Computed values

Calculations on Cu3Ag2 (space group No. 166) with optB88-vdW yield a density of states within about 0.2 eV of the Fermi level of 0.273 states/eV per atom.
With rVV10, we obtain for W2S3Te (space group P3m1) (+2% uniaxial strain along [11-20]) (remark: without LO-TO splitting) a highest zone-center phonon frequency of 396 cm-1.